CrNiAs (space group P-62m, no. 189) by DFT-r2SCAN → K0 138 GPa
Na2Ga2GeO6 (space group C2/m, no. 12) by r2SCAN + spin-orbit coupling → SOC-induced valence-band spin splitting 0.00 meV, valence-band linear Rashba/Dresselhaus spin-splitting coefficient 0.00 eV Å, energy separation of the spin-split conduction bands 0.00 meV, conduction band spin splitting parameter αc 0.00 eV Å
W(PO4)2 (space group P-3m1, no. 164) by r2SCAN+rVV10 → CBM effective mass 0.79 mₑ
BiThTe (space group P4/nmm) by r2SCAN+rVV10 → mean ε2 over 800–2500 nm (interband only, no Drude term) 8.4
Pd2Ag2Al (space group I4/mmm, no. 139) by DFT-r2SCAN → formation energy -0.50 eV atom⁻¹
Ir2AuSn4 (space group R-3m) by DFT-r2SCAN → DOS at EF 0.36 per eV per atom
Cs2UI5Cl (space group I4mm, no. 107) by r2SCAN+U → net magnetic moment μ 0.00 μB/atom
InTa2Se2S2 (space group Imm2, no. 44) by DFT-r2SCAN → theoretical band gap Eg 0.00 eV
Sr4As2O (space group P21/m) by r2SCAN+rVV10 → VB1–VB2 splitting 0.35 eV
CaAt2 (calcium astatide) (space group P-3m1, no. 164) by r2SCAN+rVV10 → CBM effective mass 0.70 mₑ
BaPd4Ag2 (space group I4/mmm, no. 139) by DFT-r2SCAN → ρλ along the worst axis 23.9 ×10⁻¹⁶ Ω m²
MnRu (space group Pnma) by DFT-r2SCAN → mean Mn spin magnetic moment including the spin polarization it induces 2.54 Bohr magnetons